DFT results

r2SCAN+rVV10 shifted to the HSE06 gap predicts that FeVSe3 [P2_1] has a long-wavelength limit of the optical refractive index n∞ of 3.53, an ε∞ of 12.6, a refractive index n (λ = 589 nm) of 3.99, a long-wavelength Δn of 0.815, a birefringence Δn at 589 nm of 0.789 and an optical absorption edge at 1 μm⁻¹ (direct transitions only) of 1.54 eV.
r2SCAN+U shifted to the HSE06 gap predicts that CeClF2 [Cmcm] has a long-wavelength limit of the optical refractive index n∞ of 1.66, an ε∞ of 2.75, a refractive index n (λ = 589 nm) of 1.67, a long-wavelength Δn of 0.080, a birefringence Δn at 589 nm of 0.086 and an Abbe number (νd) of 70.
r2SCAN shifted to the HSE06 gap gives Ba2YbTaO6 [R-3] a long-wavelength limit of the optical refractive index n∞ of 1.87, an ε∞ of 3.50, a refractive index n (λ = 589 nm) of 1.89, a long-wavelength Δn of 0.001, a birefringence Δn at 589 nm of 0.001 and an Abbe number (νd) of 66.
r2SCAN+U shifted to the HSE06 gap predicts that KCo2F6 [C2/m] has a long-wavelength limit of the optical refractive index n∞ of 2.38.
r2SCAN shifted to the HSE06 gap gives Y3AlTiS7 [P6_3] a long-wavelength limit of the optical refractive index n∞ of 3.04, an ε∞ of 9.62, a refractive index n (λ = 589 nm) of 2.45, a long-wavelength Δn of 1.355, a birefringence Δn at 589 nm of 1.227 and an optical absorption edge at 1 μm⁻¹ (direct transitions only) of 1.13 eV.
r2SCAN+U shifted to the HSE06 gap predicts that Na3Co2PdO6 [C2] has a long-wavelength limit of the optical refractive index n∞ of 2.31, an ε∞ of 5.38, a refractive index n (λ = 589 nm) of 2.54, a long-wavelength Δn of 0.331, a birefringence Δn at 589 nm of 0.476 and an optical absorption edge at 1 μm⁻¹ (direct transitions only) of 2.55 eV.
r2SCAN shifted to the HSE06 gap gives NaFeVS3 [P2_1/m] a long-wavelength limit of the optical refractive index n∞ of 2.71, an ε∞ of 7.43, a refractive index n (λ = 589 nm) of 3.32, a long-wavelength Δn of 0.728, a birefringence Δn at 589 nm of 1.680 and an optical absorption edge at 1 μm⁻¹ (direct transitions only) of 1.70 eV.
r2SCAN+rVV10 shifted to the HSE06 gap predicts that Zn2OsCl8 [P-1] has a long-wavelength limit of the optical refractive index n∞ of 2.12, an ε∞ of 4.53, a refractive index n (λ = 589 nm) of 1.69, a long-wavelength Δn of 0.360, a birefringence Δn at 589 nm of 1.443 and an optical absorption edge at 1 μm⁻¹ (direct transitions only) of 1.72 eV.